First-principles data

Formula	Symmetry	Method	Result
TaICl	No. 216	HSE06+D3	calculated band gap 2.08 eV
CdTe, doped with 10^16.5 cm⁻³ P, grown at 1000 °C with anion share 0.2	-	r2SCAN	log10 of the holes per cm³ 17.67; log10 of the compensating charge per cm³ 15.76; log10 of the solubility per cm³ 19.92; supersaturation -1.32 eV